DFT results

At the r²SCAN+rVV10 level, the band of the bend of OH bonded to Ga and In (the highest in wavenumber of 3 such; 2 modes per cell) at the reacting site after the step O-H* + MoO2Cl2 → O-MoO2Cl* + HCl on amorphous InGaZnO4 with 6.9 OH/nm² (1.2 nm² cell) (remark: such values missed their lab check in r2SCAN+rVV10; one small patch, and a learned potential made the glass; the product may have lower forms) shows a harmonic wavenumber (intensity-weighted mean) of 1098 cm-1 and a harmonic wavenumber with D in place of H of 807 cm-1.
At the HSE06 on r²SCAN geometries level, an O atom (bonded to 1 Ga and 2 Zn; 3.75 Å from the defect) at an O vacancy holding one H (charge +1; as H on metal; the missing O was bonded to 1 Ga and 2 Zn; nearest metals Ga at 1.8 Å, Zn at 1.9 Å, Zn at 2.6 Å, Zn at 3.4 Å and Ga at 3.4 Å) in amorphous gallium-zinc oxide (1:2 Ga:Zn) (remark: such values missed their lab check; a learned potential made the glass) shows a quadrupole coupling C_Q of ¹⁷O of 5.03 MHz.
At the PBEsol ΔSCF on r²SCAN+rVV10 geometries level, a C atom (bonded to 3 H and N, and to Hf of the surface) of intact adsorbed ZrCp(NMe2)3 on bare monoclinic HfO2(-111) (coverage 0.76 per nm²) (remark: its lab check passed, but had no case like this) shows a core-level C 1s binding energy (from the vacuum level of the adsorbate-free surface, calibrated to one measured line) of 290.87 eV.
At the optB88-vdW//rev-vdW-DF2 level, the dissociation of MoO(HCl)(NH2)Cl3* into MoO(NH2)Cl3* and HCl* on Mo/N-terminated β-Mo2N(001) (remark: this method puts whole depositions too far uphill) shows a reaction energy (each species adsorbed separately) of -2.00 eV.
According to ωB97M-V//ωB97X-D3(BJ), the ligand-exchange pathway from Ti(CH3)Cl3 + Zn(C2H5)2 to Ti(C2H5)(CH3)Cl2 + Zn(C2H5)Cl in the gas phase (remark: not checked against measurements; part of the path wasn't followed, so the barrier may be higher) has a transition-state enthalpy at 298 K (relative to the separated reactants, singlet path) of 0.3 kJ/mol.
According to HSE06, an N vacancy decorated with 2 H atoms in the interfacial region of Si3N4 on Si(001) (0.3 Å into the amorphous Si3N4 from interface 1) (remark: one site in one model; one charge is only metastable; the glass itself may hold the carrier; the passivant doesn't stay bonded at the defect; this method missed its lab check) has a transition level above valence band of Si (+3/+1) of -0.58 eV.
According to optB88-vdW//rev-vdW-DF2, CCF3 adsorbed on O-precovered Ir(111) with 5.8 O atoms per nm² (1.03 nm² cell) (remark: the same calculation in rev-vdW-DF2 missed its lab check on clean surfaces) has a formation energy (against CH4(g), HF(g) and H2(g)) of 3.20 eV and a change in adsorption energy from the clean surface (positive if weaker) of 0.48 eV.
According to rev-vdW-DF2 on r²SCAN+rVV10 geometries, one He atom in Y2O3 glass (at one cell's lowest site, centred 2.46 Å from the nearest atom of the undisturbed glass, closest contact He to O 2.59 Å) (remark: not checked against measurements; a learned potential made the glass) has a solution energy (from the free gas, negative if bound) of 0.17 eV.
According to PBEsol on HSE06 geometries, Be on Ga's site in β-Ga2O3 in C2/m (charge 0, spin 1/2, on the Ga site with 4 O at a mean 1.84 Å, about Cs symmetry) has a net spin on all the Be atoms of -0.01 electrons, a net spin on all the Ga atoms of -0.02 electrons and a net spin on all the O atoms of 1.02 electrons.
At the r²SCAN + transition-state theory with a kT/h prefactor level, an N dangling bond (backed by three Ga) near the interface of HfO2 on GaN(0001) (1.2 Å into the GaN from interface 2, the N face, (000-1), of GaN against HfO2, total charge 0, reaction: N• + H2 → N-H + H) (remark: one path at one site in one model; the released atom ends up bonded, not free; the products have a lower arrangement; not checked against measurements) shows a log10 of the zero-point-corrected reverse rate per second (at 125 °C) of -12.2 and a log10 of the zero-point-corrected reverse rate per second (at 400 °C) of -1.7.
According to HSE06, a defect pair of substitutional germanium on the silicon site and substitutional boron on the silicon site in alpha-quartz SiO2 in P3221, #154 (net spin 2 μB at charge +1 and 1 μB at charge 0, in a metastable form at charge 0) (remark: the carrier changes its orbital on the way; such barriers missed their lab check, and real ones can be far lower) has a classical capture barrier from the configuration-coordinate curves (hole capture at charge 0) of 0.13 eV.
According to HISS, Cl on O's site in amorphous In-Ga-Zn oxide (In:Ga:Zn = 1:1:4) (at an O site originally bonded to Zn at 1.97 Å, Zn at 1.97 Å, In at 2.08 Å, In at 2.48 Å) (remark: a learned potential made the glass; not checked against measurements; one site in one model; includes a lasting rearrangement of the glass) has a Fermi level, counted upwards from the conduction band minimum, at which the ion takes two electrons and parts into a neutral O vacancy and a distant ion (charge +1) of 0.05 eV.
At the r2SCAN level, an O atom (bonded to 1 In and 2 Ga; 3.99 Å from the defect) at an O vacancy holding one H (charge +1; as H on metal; the missing O was bonded to 2 In and 2 Ga; nearest metals Ga at 1.9 Å, In at 2.1 Å, In at 2.3 Å, Ga at 2.5 Å and Ga at 3.7 Å) in amorphous indium-gallium oxide (1:2 In:Ga) (remark: such values missed their lab check; a learned potential made the glass; the structure isn't a minimum in HSE06) shows a quadrupole coupling C_Q of ¹⁷O of 6.11 MHz and a field-gradient asymmetry η of 0.23.
According to r²SCAN on r²SCAN+rVV10 geometries, an N atom (in C7H11HfN; bonded to 2 C and Hf; accepting 2 H bonds from O) of the adsorbed product of the step O-H* + O-Hf(C5H5)(NMe2)2* → (O)2Hf(C5H5)(NMe2)* + HNMe2 (earlier: HfCp(NMe2)3 binds at O-H and loses NMe2 as HNMe2) on hydroxylated hexagonal La2O3(0001), with 10.0 OH per nm² (coverage 0.83 per nm²) (remark: one of several forms of this termination; the surface is metastable, as it has a lower form; the product may have lower forms) has a Bader charge of N (ground state) of -1.29 e.
According to r²SCAN on r²SCAN+rVV10 geometries, a Si atom (in Cl3Si; bonded to 3 Cl, and to O of the surface) of reacted SiHCl3 (split into Cl3HOSi (with OH from the slab, with no bond to the surface) and H (on Ge)) on Ge(100)-(2×1), with one OH and one H on each dimer, and every OH on the same side of the row (coverage 0.78 per nm²) (remark: other products may be lower) has a Bader charge of Si (ground state) of 2.99 e, a Bader charge of Si (with the core hole, counting its charge) of 2.66 e and an adsorbate's gain of Bader electrons with the core hole (which overstates the charge transfer) of 0.24.
According to LAK on r²SCAN geometries, an O atom (bonded to 4 In at 2.10 to 2.23 Å) in In2O3 in the amorphous phase (defect-free, quenched sample 7) (remark: such values missed their lab check; a learned potential made the glass) has a quadrupole coupling C_Q of ¹⁷O of 4.20 MHz.
According to rev-vdW-DF2, SiCl2SiCl3 adsorbed on the (131) surface of C54-phase TiSi2 with mixed Si/Ti termination (lattice parameters a < b < c) (remark: this method missed its lab check; some starts fell apart, so it may be short-lived) has a formation energy (against HCl(g), SiH4(g) and H2(g)) of -6.53 eV.
According to LAK on r²SCAN geometries, an O atom (bonded to 2 Ga and 2 Zn; 2.88 Å from the defect) at interstitial H (charge -1; as H on metal; nearest metals Ga at 1.6 Å, Ga at 2.6 Å, Ga at 2.7 Å, Ga at 2.8 Å and Zn at 2.9 Å) in amorphous gallium-zinc oxide (5:1 Ga:Zn) (remark: such values missed their lab check; a learned potential made the glass; usually not the lowest form at this charge) has a quadrupole coupling C_Q of ¹⁷O of -3.17 MHz.
At the rev-vdW-DF2 level, the reaction RhCl(CO)2* + O* → RhCl(CO)* + CO2* on Rh(100) (remark: the saddle is only one stage's, and another may be higher; a lower path, on which other bonds change too, may exist; DFT didn't follow the whole path) shows a Rh-C distance in the transition state (breaking bond) of 2.19 Å, a C-O distance in the transition state (forming bond) of 1.74 Å, a magnitude of the transition state's imaginary frequency (rigid slab) of 425 cm-1, a net Bader charge on the adsorbate in the transition state of -1.04 e and a zero-point correction to the forward barrier of 0.00 eV.
According to r2SCAN, B trapped at a vacancy of Al in Al2Au in Fm-3m, #225 (B next to 7 Al and 1 Au, one Au atom moved from its own site to a site of Al) (remark: not checked against measurements; the lowest interstitial has a host atom off its site, which may take a high barrier to reach) has a binding energy of interstitial B to the vacancy (positive if they attract, without zero-point energy) of 2.24 eV and a binding energy of interstitial B to the vacancy (positive if they attract, with zero-point energy) of 2.23 eV.
According to HSE06, substitutional molybdenum on the indium site in ZB InP (in its lowest form at each charge) (remark: the spin is unsure) has a transition level above valence band (+1/0) of 1.04 eV, a pressure coefficient of the transition level's height above the valence band (+1/0) of -17 meV/GPa and a pressure coefficient of the transition level's depth below the conduction band (+1/0) of 105 meV/GPa.
At the r2SCAN level, Zn2SnO4 (P4122) doped with Ti on 3.12% of the Zn sites (7.7×10²⁰ cm⁻³) (periodic array of neutral dopants, site beside 6 O, at the undoped r2SCAN lattice, no spin-orbit coupling) (remark: not checked against measurements) shows a shift of the valence band edge on doping (aligned at the host's cores) of -0.024 eV, a spectral weight kept by the valence band edge of 90 %, a share of the valence band edge on Ti of 0.0 %, a spin splitting of the valence band edge (minority minus majority) of 0.000 eV, a shift of the conduction band edge on doping (aligned at the host's cores) of -0.010 eV and a spectral weight kept by the conduction band edge of 98 %.
According to PBE0-D3(BJ)//ωB97X-D3(BJ), the reactant complex of the gas-phase ligand exchange Mo(CH2CHCH2)Cp(CO)2 + AlI3 → MoCpI(CO)2 + Al(CH2CHCH2)I2 (singlet) (remark: not checked against measurements) has an enthalpy at 298 K relative to the separated reactants of -90.5 kJ/mol.
According to r²SCAN+rVV10, the reaction O-H* + Si2Cl6 → O-Si(SiCl3)Cl2* + HCl (first ligand exchange; SiCl3 = trichlorosilyl) on β-Si3N4(0001) with 6.0 OH and 6.0 NH per nm² (1.50 nm² cell) has a change in the cell's outward dipole (after the step, with any gaseous product gone, from the surface before the step) of 0.11 e Å.